clean AlN(000-1)-2×2 with Al adatoms, neutral P atom on N's site, 1.00 nm² cell / ωB97M-V//r2SCAN+rVV10 (remark: r2SCAN+rVV10 missed its lab check) / segregation energy from the fifth atomic layer to the top atomic layer (a site that bears an adatom) (negative if favourable) -2.67 eV / segregation energy from the fifth atomic layer to the top atomic layer (a threefold site) (negative if favourable) -2.00 eV / segregation energy from the fifth atomic layer to the third atomic layer (negative if favourable) -1.58 eV